Computed values

| compound | symmetry | method | magnetic moment [μB/atom] |
|---|---|---|---|
| Ag₂₃HgAs₇O₃₂S | C2, No. 5 | DFT-r2SCAN | 0.0 |